DFT results

According to HSE06 ΔSCF on r²SCAN geometries, an O atom (of a hydroxyl; neighbours Ga at 1.91 Å (which has 5 O), In at 2.23 Å (6 O), Zn at 2.24 Å (6 O); H at 0.994 Å; 0.99 Å from the defect) at interstitial H (charge +1; as a hydroxyl; nearest metals Ga at 2.3 Å, Zn at 2.5 Å, In at 2.6 Å, In at 2.9 Å and Ga at 2.9 Å) in a-In–Ga–Zn–O with cation ratio In:Ga:Zn = 1:3:6 (remark: a learned potential made the glass; without the cell's charged background, about 0.2 eV higher per unit of positive charge) has a ΔE$_B$(O 1s) with respect to the pristine-film O average of 1.11 eV. At the r²SCAN ΔSCF level, an O atom (neighbours Ga at 1.86 Å (which has 4 O), Ga at 1.90 Å (4 O), In at 2.18 Å (5 O); 2.46 Å from the defect) at an O vacancy (charge 0; the missing O was bonded to 3 In; nearest metals In at 1.6 Å, In at 2.0 Å, In at 2.2 Å, Ga at 3.0 Å and Zn at 3.2 Å) in a-In–Ga–Zn–O with cation ratio In:Ga:Zn = 4:2:3 (remark: not checked against measurements; a learned potential made the glass) shows a ΔE$_B$(O 1s) with respect to the pristine-film O average of 0.36 eV.